Simulation summary

compound & symmetry & system & functional & result \\
\hline
CeAuOS & Cmme & +1.8% shear strain between [010] and [001] & DFT (PBEsol) & avg. NN distance r$_{NN}$ 2.370 angstrom; shortest Au–neighbor distance in the first coordination shell 2.416 angstrom; distance from Au to its farthest first-shell neighbor 2.416 angstrom \\
carbon disulfide (CS$_{2}$) & P4$_{2}$/mnm & pressure: 3 GPa & DFT-LDA & computed VBM–CBM gap 1.59 eV \\
Co5Ag3 & Pmm2 & - & DFT (PBEsol) & average volume per atom 12.9 Å³/atom \\
Ba$_{2}$GeS$_{3}$ & C2/c & - & SevenNet-l3i5 (machine-learned potential) & average volume per atom 30.0 Å³/atom \\